* monoclinic Ag8 Mg1 Sn2 (C2/m), (001) face, 12.7 Å thin film: r2SCAN density of states within about 0.2 eV of the Fermi level 0.328 states/eV per atom
* Mg2LaPd2 (I4/mmm): vdW-DF3-opt2 density of states within about 0.2 eV of the Fermi level 0.478 states/eV per atom
* orthorhombic B1 Cr2 (Fddd), (010) face, 3.6 Å thin film: PBEsol density of states within about 0.2 eV of the Fermi level 0.997 states/eV per atom
* cubic Fe1 Ga1 Rh1 Zr1 (F-43m), (110) face, 8.6 Å thin film: PBEsol density of states within about 0.2 eV of the Fermi level 0.704 states/eV per atom, spin polarisation near the Fermi level -50.60 %, largest spin moment on one atom 1.708 μB
* tetragonal Ga1 Pd1 Zr2 (P4/mmm), (110) face, 8.5 Å thin film: PBEsol density of states within about 0.2 eV of the Fermi level 1.061 states/eV per atom
* trigonal Ba6 Pd2 Zn1 (P-31m), (11-20) face, 7.9 Å thin film: HISS density of states within about 0.2 eV of the Fermi level 0.727 states/eV per atom
* rhombohedral Cu2 Ni1 Sr1 (R3m): rVV10 density of states within about 0.2 eV of the Fermi level 0.479 states/eV per atom, mean Fermi velocity 5.162 10⁵ m/s
* tetragonal Co1 La1 Pd1 Sb2 (P4/nmm), (110) face, 6.8 Å thin film: HSE12s density of states within about 0.2 eV of the Fermi level 0.517 states/eV per atom
* Ta6RhPt5 (Immm), (001) surface, 5.9 Å film: PBEsol density of states within about 0.2 eV of the Fermi level 0.732 states/eV per atom
* orthorhombic La2 Mg1 (Cmcm), (001) face, 11.4 Å thin film: vdW-DF (remark: doubtful: the cells may differ in a second way, such as a distortion that only some of them made, so their differences needn't come from the stated change) density of states within about 0.2 eV of the Fermi level 1.247 states/eV per atom
* Y3NiIn2Ga3 (P-62m), (10-10) surface, 12.3 Å film: PBEsol density of states within about 0.2 eV of the Fermi level 0.574 states/eV per atom
* Fe1 Ga1 V1, (110) slab, around 10 angstroms thick, outermost gallium swapped out for indium: optB88-vdW density of states within about 0.2 eV of the Fermi level 0.821 states/eV per atom, spin polarisation near the Fermi level -0.03 %, largest spin moment on one atom 0.595 μB
* Hf2PdCu2 (P4/mbm), (101) surface, 12.3 Å film: vdW-DF density of states within about 0.2 eV of the Fermi level 0.843 states/eV per atom
* rhombohedral As1 Bi2 Se1 (R-3m): LDA density of states within about 0.2 eV of the Fermi level 0.540 states/eV per atom, mean Fermi velocity 9.034 10⁵ m/s
* Al1 Si2 Zr2, (100) slab, thickness t ≈ 8 Å (ordered-cell indices): r2SCAN density of states within about 0.2 eV of the Fermi level 0.503 states/eV per atom
* full-Heusler TiRu2Si, (110) face, 10.5 Å thin film: r²SCAN+SOC density of states within about 0.2 eV of the Fermi level 0.387 states/eV per atom
* trigonal In3 Ni2 (P-3m1): HSE06 density of states within about 0.2 eV of the Fermi level 0.259 states/eV per atom
* rhombohedral Se2 Ti1 (R-3m), nanosheet, 1-layer: N12 density of states within about 0.2 eV of the Fermi level 0.328 states/eV per atom
* trigonal Ag1 Al3 Ni1 Pt1 (P3m1), (11-20) face, 8.6 Å thin film: HSE06 density of states within about 0.2 eV of the Fermi level 0.309 states/eV per atom
* orthorhombic Nb (Cccm), (001) face, 7.2 Å thin film: HSE06 density of states within about 0.2 eV of the Fermi level 1.173 states/eV per atom
* HfNbIn (I4mm), (110) surface, 12.5 Å film: HSE06 density of states within about 0.2 eV of the Fermi level 0.961 states/eV per atom
* TiRh8, (110) film, about 11 Å thick ({100} on the underlying cubic axes), with Pd for the outermost Rh: r2SCAN density of states within about 0.2 eV of the Fermi level 1.000 states/eV per atom
* tetragonal Ca1 Ga1 Rh2 Si1 (I4mm): PBEsol density of states within about 0.2 eV of the Fermi level 0.410 states/eV per atom, shear modulus (Hill average) 57.59 GPa, Young's modulus (Hill average) 148.3 GPa, elastic constant C11 187.7 GPa, elastic constant C12 93.97 GPa, elastic constant C13 80.44 GPa
* Fe5Co2 (R-3m), (10-11) surface, 10.1 Å film: PBEsol density of states within about 0.2 eV of the Fermi level 0.706 states/eV per atom, spin polarisation near the Fermi level -38.60 %, largest spin moment on one atom 2.876 μB
* monoclinic Ba2 Ga1 Mg2 (C2/c): r2SCAN density of states within about 0.2 eV of the Fermi level 0.593 states/eV per atom
* Ba2Sr6Au (Fm-3m), (111) surface, 21.1 Å film: HSE03 (remark: doubtful) density of states within about 0.2 eV of the Fermi level 1.173 states/eV per atom
* LaY2RhPd2Sn3 (Amm2): r2SCAN density of states within about 0.2 eV of the Fermi level 0.461 states/eV per atom
* C1 Ta2, (11-20) slab, film thickness ~8 Å: PBEsol density of states within about 0.2 eV of the Fermi level 0.638 states/eV per atom
* hexagonal Ir1 Rh2 Zn3 Zr3 (P-62m), (10-10) face, 12.6 Å thin film: r2SCAN density of states within about 0.2 eV of the Fermi level 0.726 states/eV per atom
* rhombohedral Ag1 Au2 Zn1 (R-3m), (11-20) face, 5.8 Å thin film: r2SCAN density of states within about 0.2 eV of the Fermi level 0.378 states/eV per atom
* monoclinic Co1 Sc1 Si2 Ti1 (C2/m), (010) face, 7.7 Å thin film: GAM density of states within about 0.2 eV of the Fermi level 1.012 states/eV per atom
* tetragonal Hf1 Zn5 Zr4 (P4/mmm), (110) face, 4.6 Å thin film: HSE06 density of states within about 0.2 eV of the Fermi level 0.529 states/eV per atom